- MgZnSn2As4 [I-4], electrons: r2SCAN + spin-orbit coupling (remark: The undoped crystal's own electrons and holes change the coefficient by 10 μV/K or more up to 10¹⁸ per cm³ at 900 K, and the second set's often at heavier doping and lower temperature too. Those values hang on the gap, and on giving electrons and holes the same relaxation time. r2SCAN usually makes a gap too narrow. HSE06 gives these bands a gap of 0.93 eV) peak thermoelectric power factor per relaxation time at 300 K for a thermopower magnitude of 100 μV/K or more 0.88 ×10¹⁰ W/(m K² s), peak thermoelectric power factor per relaxation time at 600 K for a thermopower magnitude of 100 μV/K or more 3.3 ×10¹⁰ W/(m K² s)